DFT results

Ba2BiTaO6 in Pmm2, No. 25, cell parameters taken from Pb2BiTaO6 by r²SCAN+rVV10 => electron effective mass m* 0.95 mₑ
TlPbI3 in Cmcm by r²SCAN => electron effective mass m* 0.37 mₑ
BaSrTi2O6 in Pm, +3% uniaxial strain along [100] by LDA+U => electron effective mass m* 0.71 mₑ
Hf3PtS8 in P2/m, No. 10 by WC => electron effective mass m* 0.68 mₑ
InGaO3 in R-3, No. 148, biaxial ε_∥ = -0.8%, (0001) plane by PBEsol => electron effective mass m* 0.19 mₑ
PbSrHf2O6 in P-6m2, No. 187 by PBEsol => electron effective mass m* 0.49 mₑ
CdZnSn2O6 in R3, -1% biaxial strain in the (0001) plane by PBE => electron effective mass m* 0.17 mₑ
MgSnSiO5 in Amm2, No. 38, +1.6% axial strain in the [001] direction by r²SCAN+SOC => electron effective mass m* 0.38 mₑ
SnHfO3 in R-3, No. 148, biaxial ε_∥ = -3%, (0001) plane by optB88-vdW => electron effective mass m* 0.91 mₑ
zinc blende copper monoiodide by PBE => electron effective mass m* 0.15 mₑ [experiment: electron mass = 0.33 m_e]
ordered W0.5Mo0.5O2 in P-6m2, No. 187 by LDA => electron effective mass m* 0.65 mₑ
CuInBr4 in P2/m, No. 10 by LDA (remark: doubtful: the gap is so narrow that the bands may be inverted) => electron effective mass m* 0.38 mₑ